formula & symmetry & case & method & remark & result \\
\hline
argutite (GeO$_2$) & - & Ru replacing Ge (RuGe), charge +1, spin 3/2, about D2h symmetry & PBEsol on HSE06 geometries & not a gapped ground state in this method & net spin on all the Ge atoms 0.05 electrons; net spin on all the O atoms 1.14 electrons; net spin on all the Ru atoms 1.81 electrons \\
aqueous cleavage of the Si-O bond of Si(SiH3)3-OH (a cluster model of silicon) by F⁻ & - & 3 additional explicit water molecules, 1 M etchant, associative mechanism & LC-ωPBE-D3(BJ)/SMD//B3LYP-D4 & this method missed its lab check; the change with temperature is unreliable; rough, as its top isn't a saddle & log10 of the Eyring rate per bond in s⁻¹ (80 °C, 1 mol/L of etchant) -2.3 \\
amorphous ternary oxide containing indium and gallium in a mole ratio of 1 to 1 & - & O atom (bonded to 1 In and 2 Ga; 3.24 Å from the defect) at an O vacancy (charge +2; the missing O was bonded to 1 In and 2 Ga; nearest metals Ga at 2.2 Å, Ga at 2.3 Å, In at 2.5 Å, Ga at 2.8 Å and Ga at 3.6 Å) & LAK on r²SCAN geometries & such values missed their lab check; a learned potential made the glass & quadrupole coupling C_Q of ¹⁷O 4.54 MHz \\
gas-phase dissociative ionization e⁻ + SePh2 → SePh⁺ + Ph + 2 e⁻ & - & - & r²SCAN-D4//ωB97X-D3(BJ) & not checked against measurements & thermochemical threshold energy at 0 K 10.95 eV \\
MeOH adsorbed on Ge(100)-(2×1), with one SH and one H on each dimer, and every SH on the same side of the row & - & coverage 0.78 per nm², intact & r²SCAN+rVV10 & - & shortest hydrogen bond (S-H···O, from the surface's H to the acceptor) 1.94 Å; largest change in O-H bond length on adsorption 0.015 Å; largest change in C-O bond length on adsorption 0.008 Å; largest change in C-H bond length on adsorption 0.007 Å \\
bare monoclinic HfO2(-111) & - & surface Hf atom (bonded to 6 O, and to N of the adsorbate; 0.8 Å below the adsorbate-free surface's top heavy atom; one of 2 alike) beside intact adsorbed Ta(NMe2)5, coverage 0.76 per nm² & PBEsol ΔSCF on r²SCAN+rVV10 geometries & its lab check passed, but had no case like this; partly dissociated, with a bond stretched by over 18%; its calibration, in a metal, may not carry over; less sure for a transition metal in a compound & core-level Hf 4f7/2 binding energy (from the vacuum level of the adsorbate-free surface, calibrated to one measured line) 21.12 eV \\
(110) face of silicon whose topmost atoms each carry a single hydrogen atom & - & C atom (in C5H9O2; bonded to 3 H and C; one of 2 alike) of reacted acetylacetone (enol) (turned into C5H9O2 (with H from the slab, on Si)), surface coverage 0.80 nm⁻² & PBEsol ΔSCF on r²SCAN+rVV10 geometries & not checked against measurements; other products may be lower & core-level C 1s binding-energy shift (relative to C bonded to 3 H and C in gaseous Hacac, a mean over 2 such atoms) -1.55 eV \\
bare (10-10) surface of AlN & - & ordered monolayer of the amine C12H27N (R-NH2 → RNH2*, R = dodecyl), 2.59 molecules per square nanometre, with 2 in the computational cell & rev-vdW-DF2 & protons moved, so the layer isn't quite the equation's product & number of gauche bonds in the tails 0 per cell; mean number of bonds to the surface 1.5 per molecule; mean bond length from the molecule's N to the surface's Al 1.99 Å \\
the gas-phase oxidative addition RhCl(PF3) + GeH4 → RhH(GeH3)Cl(PF3) & - & - & ωB97X-D3(BJ) & - & Hirshfeld charge on the Rh in the product 0.20 e \\
amorphous ternary oxide containing indium and gallium in a mole ratio of 1 to 5 & - & O atom (bonded to 3 Ga; to 4 Ga without the defect; 3.64 Å from the defect) at an O vacancy holding one H (charge +1; as H on metal; the missing O was bonded to 1 In and 2 Ga; nearest metals Ga at 1.7 Å, In at 2.2 Å, Ga at 2.8 Å, Ga at 3.0 Å and Ga at 3.3 Å) & HSE06 on r²SCAN geometries & such values missed their lab check; a learned potential made the glass; includes a lasting rearrangement of the glass & quadrupole coupling C_Q of ¹⁷O 4.38 MHz \\
Al(CH$_3$)$_3$_ad → Al(CH$_3$)$_2$_ad + CH$_3$_ad on F-precovered Al$_3$Ta(110) (Al-term., 15.1 F_ad/nm²) & - & cell cross-section 1.4 nm^2 & harmonic transition-state theory on RPBE//rev-vdW-DF2 & the layer has a lower arrangement that the search missed; the surface itself rearranges; counts from the reactant's rearranged layer; the top may be too high, as its layer is in a higher form than the reactant's; the search may have missed a lower arrangement of the layer; may include a further rebuilding of the surface; the path may rise further; any barrier to entering the layer is left out; only an estimate, as no saddle converged; may be too fast, as any rise to the separated fragments isn't counted & log10 of the reaction probability per collision from the gas (300 °C, if the layer doesn't block it) -9.1 \\
HfZrO$_4$ & Pc & Sb replacing Hf (SbHf), spin state with total moment 1 μB for defect charge -2 and 0 μB for defect charge -3, metastable form of the defect at charge -3 & DD-r²SCAN & one charge is never the lowest (negative U); the same atoms are lower as another defect; from an extrapolated curve; such barriers missed their lab check, and real ones can be far lower & classical capture barrier from the configuration-coordinate curves (electron capture at charge -2) 0.09 eV; Marcus capture barrier (electron capture at charge -2) 0.03 eV \\
glassy InGaZnO$_4$ & - & Zn atom (with a share of the trapped electrons; neighbours O at 1.92, 1.99 and 2.04 Å; nearest metal Zn at 2.47 Å; 1.81 Å from the defect) at an O vacancy with one H 2.7 Å away (charge -1; as H on metal; the missing O was bonded to 1 In and 2 Zn; the metals nearest to the vacant site are Zn at 1.2 Å, Zn at 1.8 Å, In at 2.3 Å, Ga at 2.9 Å and Ga at 2.9 Å) & HSE06 ΔSCF on r²SCAN geometries & not checked against measurements; a learned potential made the glass; metals trap two of the electrons, and in HSE06 such forms are almost never as stable as charge +1; without the cell's charged background, about 0.2 eV higher per unit of positive charge & core-level Zn 2p binding-energy shift (relative to its element's mean in the defect-free film) -0.48 eV \\
the reaction CCCHCCC* → CCHCC* + C2* on Al/Ir-terminated IrAl(110) precovered with 15.6 Al per nm² & - & 1.02 nm² cell & RPBE//rev-vdW-DF2 & the surface itself rearranges; an adsorbed state may be short-lived; the barrier may be too high, as the path starts above the reactants' lowest state & activation barrier from the adsorbed reactant 2.00 eV; reverse activation barrier from the separately adsorbed products 1.58 eV \\
zinc-blende CdTe & - & Si interstitial (Si$_{i}$) & DD-RSH-CAM & - & distance from the Si atom to its nearest neighbour, Te (charge +2) 2.78 Å; distance from the Si atom to its nearest neighbour, Cd (charge 0) 2.47 Å \\
bare (110) surface of RuO$_2$ & - & ordered monolayer of the alcohol C4H10O (R-OH → RO* + H*, R = butyl, H* on a surface anion), 2.55 molecules per square nanometre, with 1 in the computational cell & rev-vdW-DF2 & not checked against measurements; r2SCAN+rVV10's magnetism here may be an artefact & work function of the uncoated surface 5.68 eV \\
surface reaction CCHC(ads) → CHC(ads) + C(ads) on nitrogen-covered Rh(111) (6.0 N atoms/nm²) & - & cell cross-section 1.01 nm^2 & RPBE//rev-vdW-DF2 & not checked against measurements; the layer has a lower arrangement that the search missed & reaction energy (each species adsorbed separately) 0.77 eV \\
amorphous oxide with a metal composition of In:Ga:Zn = 3:2:1 & - & O atom (of a hydroxyl; neighbours Ga at 1.96 Å (which has 5 O), Ga at 1.98 Å (3 O), In at 2.42 Å (5 O); H at 1.019 Å; 1.02 Å from the defect) at interstitial H (charge -1; as a hydroxyl; nearest metals Ga at 2.3 Å, In at 2.5 Å, Ga at 2.5 Å, In at 2.6 Å and In at 2.9 Å) & r²SCAN ΔSCF & a learned potential made the glass; metals trap two of the electrons, and in HSE06 such forms are almost never as stable as charge +1; includes a lasting rearrangement of the glass; without the cell's charged background, about 0.2 eV higher per unit of positive charge & core-level O 1s binding-energy shift (relative to its element's mean in the defect-free film) 1.31 eV \\
a Si vacancy with added 3 H near the interface of Si2N2O on Si(001) & - & 3.5 Å into the Si from interface 1 & HISS & one site in one model; one charge is only metastable; an unsure charge correction; the same calculation in HSE06 missed its lab check & transition level above valence band of Si (+3/+2) -0.15 eV \\
the aqueous equilibrium [B(C3H3O4)(OH)2(H2O)] ⇌ [B(C3H2O4)(OH)2]⁻ + H2O + H⁺ & - & ligand, in any protonation state: malonate & DLPNO-CCSD(T)/CBS//B3LYP-D4 plus ωB97M-V/SMD solvation with no outer waters and a literature proton hydration energy & the same calculation in ωB97M-V/SMD missed its lab check; the method's mean absolute error on like measurements is 4.4 log units & pKa at 25 °C -6.2 \\
inward migration of atomic hydrogen at the (111) surface of molybdenum & - & 1.9 H/nm², most stable site at depth ≤ 2.15 Å → most stable site at 2.15–4.3 Å depth & RPBE on rescaled rev-vdW-DF2 geometries & the same calculation in rev-vdW-DF2 missed its lab check & overall barrier (without zero-point energy) 0.22 eV \\
rutile TiO$_2$/SnO$_2$ (101) superlattice & - & 3/1 periodicity in cation planes, stress-free cell of Pc symmetry & HSE06 on r²SCAN+rVV10 geometries & not checked against measurements; the rutile cell can't hold a distortion that may lower it & calculated band gap 3.60 eV \\
amorphous In-Ga-Zn oxide (In:Ga:Zn = 2:1:1) & - & O atom (neighbours Ga at 1.83 Å (which has 4 O), Zn at 2.00 Å (4 O), Zn at 2.04 Å (4 O), In at 2.22 Å (5 O)), defect-free, quenched sample 7, 1 eV broadening, energy scale calibrated to ZnO's measured peak & LAK with a full core hole on r²SCAN geometries & such values missed their lab check; a learned potential made the glass & onset of the O K-edge absorption (where the cross-section reaches 0.25 Mb) 532.45 eV; centroid of the O K-edge absorption (over 528 to 548 eV) 538.74 eV; peak energy of the O K-edge absorption (1st of 3 peaks) 534.0 eV; peak energy of the O K-edge absorption (2nd of 3 peaks) 537.3 eV; peak energy of the O K-edge absorption (3rd of 3 peaks) 541.4 eV \\
TiN(111), with a full layer of NH in the places of the next N & - & C atom (in C2H6Al; bonded to 3 H and Al; one of 2 alike) of the adsorbed product of the step N-H* + AlMe3 → N-AlMe2* + CH4, coverage 1.08 per nm² & r²SCAN on r²SCAN+rVV10 geometries & an idealized termination; the product may have lower forms; the hole is probably overscreened in this small cell & Bader charge of C (with the core hole, counting its charge) -1.34 e; adsorbate's gain of Bader electrons with the core hole (which overstates the charge transfer) 0.27 \\